r²SCAN predicts that Ta$_{5}$VRhNi (Pmm2, no. 25) has a volume of 16.0 Å³/atom.